Simulation summary

MgBiO2I [P4mm] / r2SCAN+rVV10 / density 6.29 g/cm³ / cohesive energy 4.04 eV/atom